Simulation summary

| Crystal | Symmetry | Functional | net spin moment [μB/atom] |
|---|---|---|---|
| V5B6 | #65 | r²SCAN | 0.00 |